Q: What does r²SCAN+rVV10 give for the reaction [C4H8S]H* + RuO4 → [C4H8S]ORuO2(OH)* at a full inhibitor layer of butanethiol (bound by BuSH → C4H9S* + ½ H2; 6.1 per nm²) on bare Cu(111) slab (A = 1.48 nm² per cell) (remark: not checked against measurements)?
A: The energy change of reaction from isolated reactants to adsorbed products is -1.25 eV.

Task: estimate the DD-RSH-CAM result for interstitial As in zinc-blende BN (remark: a lower state may be missing; a charge may not be stable; the guest may have taken a host atom's site; this method missed its lab check).
Answer: most positive stable charge 4 e

Task: estimate the r²SCAN+rVV10//rev-vdW-DF2 result for the reaction 1/2 [RhCl(PF3)2]2(g) + 3/2 [Al(CH3)2Cl]2(g) + 2 H2(g) → RhAl(s) + 2 Al(CH3)Cl2(g) + 2 PF3(g) + 4 CH4(g) (remark: this method missed its lab check, putting depositions too far uphill).
Answer: ZPE-uncorrected reaction energy (electronic energies only) -2.30 eV, Gibbs free energy change at 200 °C for gaseous reactants and products each at 1 bar -4.96 eV, Gibbs free energy change at 300 °C for gaseous reactants and products each at 1 bar -5.52 eV and Gibbs free energy change at 400 °C for gaseous reactants and products each at 1 bar -6.07 eV

Task: estimate the RPBE//rev-vdW-DF2 result for the reaction AlH3(N(CH3)3)* → AlH3* + N(CH3)3* on Al-terminated θ-CuAl2(001) precovered with 8.2 Cl per nm² (in-plane cell area 1.46 nm²) (remark: the surface itself rearranges; any barrier to entering the layer is left out; no saddle, and the path may rise further).
Answer: maximum energy along the proposed reaction path, relative to the gas-phase reactant 0.18 eV

Task: estimate the PBEsol ΔSCF on r²SCAN+rVV10 geometries result for an O atom (in C5H9O2; bonded to C, and to Si of the surface; accepting an H bond from O) of reacted acetylacetone (enol) (turned into C5H9O2 (with H from the slab, on Si)) on Si0.5Ge0.5(100)-(2×1) slab whose dimer atoms each carry one H (coverage = 0.82/nm2) (remark: not checked against measurements; one random arrangement of the alloy; other products may be lower).
Answer: O 1s core-level shift vs. C-bonded O in gaseous Hacac -0.92 eV

Task: estimate the ωB97M-V//r²SCAN+rVV10 result for the reaction [CH3O3S]* + Ru(tmm)(CO)3 → [CH3O3S]Ru(tmm)(CO)2* + CO (Ru(tmm)(CO)3 = tricarbonyl(trimethylenemethane)ruthenium) at a full inhibitor layer of methanesulfonic acid (bound by MeSO3H + OH* → CH3SO3* + H2O; 0.7 per nm²) on methyl-functionalized amorphous SiO2 (model of SiOCH) with 2.8 Si-CH3/nm² and 1.4 OH/nm² (A = 1.45 nm² per cell) (remark: not checked against measurements; an unconfirmed saddle; one patch of a glass that a learned potential made; the slab may have a lower form).
Answer: ΔE_TS (vs. separated reactants) 1.28 eV and barrier height measured from the adsorbed state 1.80 eV

Q: What does PBE0-D3(BJ)//ωB97X-D3(BJ) give for the gas-phase dissociative ionization e⁻ + HfOCl2 → HfOCl + Cl⁺ + 2 e⁻ (remark: not checked against measurements)?
A: The thermochemical onset at 0 K is 17.85 eV.

Q: What does r²SCAN on r²SCAN+rVV10 geometries give for the reaction Si-Si + H2O → Si-OH + H-Si of one molecule with one Si-Si bond in hydrogenated amorphous silicon, with 10% H (modelled as H12Si108) (at one 2.35 Å bond picked as typical, with the attacked Si bonded to 4 Si, and the leaving Si to 4 Si at angles of 98°, 100° and 102° to the bond) (remark: the same calculation in r2SCAN+rVV10 missed its lab check on reaction energies; a learned potential made the glass; some cells of the glass have a lower form)?
A: The energy of reaction from the separated gas molecule and glass, negative when energetically favored is 0.80 eV.

Task: estimate the HSE06 (relaxed in HSE06) result for substitutional N on the O site in amorphous Ga-Zn-O (Ga:Zn = 5:1) (in place of an O atom that had three Ga nearest neighbors at 1.79, 1.88 and 1.91 Å) (remark: a learned potential made the glass; not checked against measurements, and a related check on crystals missed; one site in one model).
Answer: effective correlation energy U 0.06 eV

Q: What does binary-encounter-Bethe (BEB) theory on Hartree-Fock orbitals with an ωB97M-V threshold give for gaseous ZrCl3(StBu) (name: (tert-butanethiolato)trichlorozirconium) (remark: not checked against measurements; Hartree-Fock's electronic state may differ from DFT's)?
A: The electron-impact ionization rate constant (Maxwellian EEDF, T_e = 2 eV) is 4.7e-16 m³/s, the electron-impact ionization rate constant (Maxwellian EEDF, T_e = 3 eV) is 4.3e-15 m³/s, the electron-impact ionization rate constant (Maxwellian EEDF, T_e = 5 eV) is 3.1e-14 m³/s and the electron-impact ionization rate constant (Maxwellian EEDF, T_e = 10 eV) is 1.7e-13 m³/s.

Q: What does rev-vdW-DF2//r²SCAN+rVV10 give for ZnMe2 adsorbed on β-Si3N4(0001) with 6.0 NH2 and 6.0 NH per nm² (adsorbed as the whole molecule, 0.67 per square nanometre) (remark: not checked against measurements)?
A: The ΔE_ads (negative means binding) is -0.39 eV.

Task: estimate the ωB97X-D3(BJ) result for gaseous MoCp(NH2)2 (name: diamido(cyclopentadienyl)molybdenum) (remark: a ground state's spin is unsure).
Answer: center-to-ligand d_min(Mo–C) 2.361 Å, maximum Mo–C distance (central atom to ligand) 2.392 Å, Mo–N distance (center to ligand) 1.989 Å, Cp–Mo–N bond angle 136 deg and N–Mo–N angle 88 deg

Task: estimate the harmonic transition-state theory on optB88-vdW//rev-vdW-DF2 result for the dissociation of adsorbed CH3CH2O into adsorbed CH3CHO and H on Rh(111) (remark: the same calculation in rev-vdW-DF2 missed its lab check on barriers).
Answer: log10(k_f/s⁻¹) at 200 °C 7.1, log10(k_f/s⁻¹) at 300 °C 8.1, log10(k_f/s⁻¹) at 400 °C 8.8 and log10 of the site-normalized backward rate constant in s⁻¹ at unit coverages, 300 °C 6.7

Task: estimate the r²SCAN+rVV10 result for a vacuum-separated Hf0.5Zr0.5O2 (001) slab containing 6 cation layers and constructed from the monoclinic structure (space group P21/c) (planes occupied alternately by Hf and Zr, each termination modified by 1 × (2 N instead of 3 O) in a 27 Å² cell) (remark: not checked against measurements).
Answer: CN_eff (cation layer 1 from the higher-E_vac side) 4.9, CN_eff (cation layer 2 from the higher-E_vac side) 5.7, CN_eff (cation layer 3 from the higher-E_vac side) 6.8, CN_eff (cation layer 4 from the higher-E_vac side) 6.8, CN_eff (cation layer 5 from the higher-E_vac side) 5.9 and CN_eff (cation layer 6 from the higher-E_vac side) 4.9

Q: What does RPBE//rev-vdW-DF2 give for CCHCHC(C)C* → CCHCHCC* + C* on Ru(10-15)?
A: The activation energy (E_a) relative to the adsorbed reactant state is 1.07 eV.

Task: estimate the r²SCAN+rVV10 result for the reaction Hf(OiPr)4 → C12H27HfO4* + H* (by C-H scission; Hf(OiPr)4 = tetraisopropoxohafnium) at a full inhibitor layer of aniline (bound by aniline → C6H6N* + ½ H2; 2.0 per nm²) on bare W(110) (1.48 nm² cell).
Answer: atoms-in-molecules (AIM) charge of the reacting W atom at the transition state 0.21 e, atoms-in-molecules (AIM) charge of the reacting C atom at the transition state -0.20 e and atoms-in-molecules (AIM) charge of the reacting H atom at the transition state -0.12 e

Task: estimate the ωB97M-V//ωB97X-D3(BJ) result for the gas-phase dissociative electron attachment e⁻ + PdMe → Pd⁻ + CH3 (remark: not checked against measurements).
Answer: thermochemical onset at 0 K 1.46 eV

Q: What does ωB97M-V/SMD//B3LYP-D4 give for the aqueous cleavage of the Si-O bond of Si(OH)2-O in the ring Si(OH)2O(SiH2O)4 (a cluster model of SiO2) by HF with H3O⁺ (3 further explicit waters, etchant at 1 mol/L, its parts already together, associative path) (remark: this method missed its lab check)?
A: The ΔG‡ at 25 °C (maximum rise in G from the reactants or any prior minimum) is 61.5 kJ/mol and the common logarithm of the transition-state theory (TST) rate per bond per second with 1 molar pre-associated etchant at 25 °C is 2.0.

Task: estimate the DFT-LDA result for polar orthorhombic (Pca21) ZrO2 with Ge on 9.38% of the cation sites (cell and ions relaxed to zero stress, single Zr29Ge3O64 SQS cell, single-domain state, 1 along the long axis, 3 along P measured from the fluorite phase) (remark: not checked against measurements).
Answer: C11 330 GPa, C22 383 GPa, C33 392 GPa, C23 142 GPa, C13 123 GPa and C12 141 GPa

Q: What does r2SCAN meta-GGA give for Ti substituting for Pt at an intrinsic stacking fault (ISF) on (111) in Pt in Fm-3m, No. 225?
A: The Q_Bader(Ti), site nearest the fault plane is 1.71 e, the nearest-neighbour distance of Ti at the site closest to the fault plane is 2.747 Å, the Bader charge on Ti in the bulk-like region far from the fault is 1.71 e, the shortest interatomic distance to Ti at a site far from the fault is 2.734 Å and the relaxation volume at a bulk-like site far from the fault plane is -0.9 Å3.

Task: estimate the PBE0-D3(BJ)//ωB97X-D3(BJ) result for gaseous Ir(OAc) (name: (acetato)iridium) (remark: not checked against measurements; a ground state's spin is unsure; not a one-electron transition, so may not be a spectrum's first strong band).
Answer: first vertical ionization energy 8.06 eV

Q: What does LAK on r²SCAN geometries give for an O atom (bonded to 1 In, 1 Ga and 1 Zn; 3.90 Å from the defect) at an O vacancy holding one H (charge +1; as H on metal; the missing O was bonded to 1 In and 2 Ga; nearest metals In at 2.0 Å, Ga at 2.7 Å, Ga at 2.9 Å, Zn at 3.2 Å and Zn at 3.3 Å) in a-InGaZnO4 (low density, 4.75 g/cc) (remark: such values missed their lab check; a learned potential made the glass; includes a lasting rearrangement of the glass)?
A: The ¹⁷O quadrupole coupling C_Q (eQV_zz/h) is 4.23 MHz.

Q: What does ωB97X-D3(BJ) give for the gas-phase complex formed by MoOCl4 and Si(NH2)(OSiH3)3 before they react to give MoO(NHSi(OSiH3)3)Cl3 with loss of HCl (singlet; second reactant: a molecular model of an amino group on oxide; surface modeled: silicon oxynitride)?
A: The H–Cl distance (bond formed in the reaction) is 2.77 Å and the Mayer bond order of the H–Cl bond formed in the reaction is 0.00.

Task: estimate the rev-vdW-DF2 result for SiN adsorbed on Al/Co-terminated CoAl(110) (remark: this method missed its lab check).
Answer: formation energy (gas-phase references: NH3, SiH4, H2) -0.55 eV